orthorhombic Hf$_{4}$NbMo [Cmmm] was studied in SevenNet-0 (machine-learned potential) (remark: doubtful: it relaxed to a cell whose proportions differ from the given one's by over 8%), where its max. Γ phonon freq. (computed cell) equals 176.8 1/cm and its energy relative to the composition-weighted average of Hf$_{5}$Mo and Nb$_{5}$Mo in their Cmmm forms equals 38.52 meV atom⁻¹. orthorhombic LiAg$_{3}$TiSe$_{2}$S$_{2}$ [Cmm2] was studied in DFT-r2SCAN, where its hole effective mass (harmonic mean over directions) equals 0.636 mₑ and its max. Γ phonon freq. (computed cell) equals 356.3 1/cm. CdHg4SSeTe3 [Cm] was studied in DFT-r2SCAN, where its frequency of the lowest Γ-point optical mode (negative values denote imaginary frequencies) equals 15.25 1/cm. trigonal LaInCN$_{2}$O$_{2}$ [P3m1] was studied in DFT (LDA) (remark: doubtful), where its hole effective mass (harmonic mean over directions) equals 1.719 mₑ. Within HISS+SOC, tetragonal CuIn$_{4}$AlTe$_{8}$ [P-42m] (remark: without LO-TO splitting) is found to have a top zone-centre optical mode of 324 1/cm. Within DFT (LDA), Y4GaN5 [C2/m] is found to have a theoretical band gap of 0.5 eV. Within DFT-r2SCAN, hexagonal Mg$_{2}$LaCdP$_{3}$ [P6$_{3}$/mmc] (cell parameters taken from Mg$_{2}$LaZnP$_{3}$) (remark: doubtful: the smearing may have much effect on the result; without LO-TO splitting) is found to have a top zone-centre optical mode of 396 1/cm. trigonal HfSn$_{2}$SSe$_{5}$ [P3m1] was studied in DFT-r2SCAN, where its theoretical smallest valence-to-conduction band gap at the same k-point equals 1.340 eV.